a learned potential (on structures that it relaxed and DFT didn't) gives TiGeO4 [Cmmm] (ion: Cu, by: interstitial, directions: 1) a migration barrier for interstitial Cu along the easiest path, by a learned potential of 0.194 eV.